First-principles data

SiO2 (amorphous, dried, strained and exposed Si, free OH: 1.4/nm²), C atom (bonded to 3 H and Al; C-Al 1.95 Å) of intact adsorbed AlMe2(OiPr), coverage 0.69 per nm² by HSE06 ΔSCF on r2SCAN+rVV10 geometries (remark: its lab check passed, but had no case like this; one small patch, and a learned potential made the glass; the surface is metastable, as it has a lower form; at best metastable, as a reacted form is lower) => carbon 1s ionisation energy referred to the adsorbate-free surface's vacuum level after calibration against a single measured line 289.62 eV